First-principles data

[GGA-PBEsol] Ni3In [P63/mmc], W substituting for Ni, 1 in 18: density of states within about 0.4 eV of the Fermi energy = 0.966 states/eV per atom, net spin magnetic moment per cell = 0.000 Bohr magnetons, maximum local spin moment = 0.000 Bohr magnetons